crystal & space group & system & theory & result \\
\hline
HfAuZn4 & P6/mmm & neutral Au vacancy, 36-atom cell & DFT (PBEsol) & near-Fermi-level density of states (DOS, window half-width ≈ 0.4 eV) 0.371 states/eV per atom \\
Ni8Mn3Sc & P3m1, no. 156 & - & optPBE-vdW & near-Fermi-level density of states (DOS, window half-width ≈ 0.4 eV) 0.938 states/eV per atom; degree of spin polarisation around EF -34.82 %; maximum site-projected spin moment 3.642 μ_B \\
Sn2AuPd9 & P4/mmm, no. 123 & neutral Sn(Pd) (site 1 of 4), supercell of 24 atoms & hybrid DFT (HSE06) & near-Fermi-level density of states (DOS, window half-width ≈ 0.4 eV) 0.298 states/eV per atom \\
FeMnSi2 & P4/mmm, no. 123 & Zn(Fe), 1 out of 8 & DFT (r2SCAN) & near-Fermi-level density of states (DOS, window half-width ≈ 0.4 eV) 0.608 states/eV per atom \\
RaAs3 & C2/m & K substituting for Ra, 1 in 8 & MS0 & near-Fermi-level density of states (DOS, window half-width ≈ 0.4 eV) 0.123 states/eV per atom \\
KEuSiS4 & P21/m & Al substituting for Si, 1 in 4 & DFT (r2SCAN) & near-Fermi-level density of states (DOS, window half-width ≈ 0.4 eV) 0.464 states/eV per atom; degree of spin polarisation around EF 91.15 %; maximum site-projected spin moment 6.298 μ_B \\
SrIr2SnSb & P4/nmm & As substituting for Sn, 25% As & hybrid DFT (HSE06) & near-Fermi-level density of states (DOS, window half-width ≈ 0.4 eV) 0.404 states/eV per atom \\
Ge2SiC & R3m, no. 160 & Ga(Si) (next to 3 C and 1 Si), 25% Ga doping & rev-vdW-DF2 & near-Fermi-level density of states (DOS, window half-width ≈ 0.4 eV) 0.160 states/eV per atom \\
Sc3ZrN4 & Cmmm & - & TM & near-Fermi-level density of states (DOS, window half-width ≈ 0.4 eV) 0.160 states/eV per atom \\
HfZrIr4 & F-43m & - & DFT-LDA & near-Fermi-level density of states (DOS, window half-width ≈ 0.4 eV) 0.911 states/eV per atom \\
Zn3PdY3Si2 & P31m, no. 157 & neutral Pd(i), supercell of 27 atoms & DFT (r2SCAN) & near-Fermi-level density of states (DOS, window half-width ≈ 0.4 eV) 0.390 states/eV per atom \\
TiCu6Al6 & C2/m & - & hybrid DFT (HSE06) & near-Fermi-level density of states (DOS, window half-width ≈ 0.4 eV) 0.249 states/eV per atom \\
SnCoHf2 & P2_1/m, no. 11 & - & DFT (PBEsol) & near-Fermi-level density of states (DOS, window half-width ≈ 0.4 eV) 0.788 states/eV per atom \\
Nb7Au & P4/mmm & - & SOGGA & near-Fermi-level density of states (DOS, window half-width ≈ 0.4 eV) 0.862 states/eV per atom \\
Ti2ZrN4 & Cmcm, no. 63 & Sb(Ti), 12.5% Sb doping & optB88-vdW & near-Fermi-level density of states (DOS, window half-width ≈ 0.4 eV) 0.081 states/eV per atom \\
hexagonal yttrium disilicide & - & Bi(Si), 1 out of 16 & hybrid DFT (HSE06) & near-Fermi-level density of states (DOS, window half-width ≈ 0.4 eV) 0.431 states/eV per atom \\